{"formula": "Sn4Pd15Hf", "sg": "P4/mmm", "xc": "r2SCAN+rVV10, with independent particles", "film's extinction coefficient k at 365 nm": 2.83, "film's refractive index n at 365 nm": 1.89}